| Compound | Space group | Case | Functional | Result |
|---|---|---|---|---|
| orthorhombic La6Cd3In | Pmm2 | - | r²SCAN | lowest optical phonon at the zone centre (negative if imaginary) 14.75 cm⁻¹ |
| triclinic MgGa2Se3Te | P1 | +1.5% strain along the [010] axis, no transverse cell relaxation | r²SCAN | lowest optical phonon at the zone centre (negative if imaginary) 70.04 cm⁻¹; mean electronic relative permittivity 6.247; long-wavelength refractive index (mean over directions) 2.499 |
| monoclinic Pd5Al | C2/m | - | r²SCAN | lowest optical phonon at the zone centre (negative if imaginary) 75.98 cm⁻¹ |
| Cu2SiS2Se | Imm2 | - | r²SCAN | lowest optical phonon at the zone centre (negative if imaginary) 72.30 cm⁻¹; mean lattice thermal conductivity at 300 K 5.053 W/(m K); mean lattice thermal conductivity at 300 K with a single isotope of each element 5.112 W/(m K) |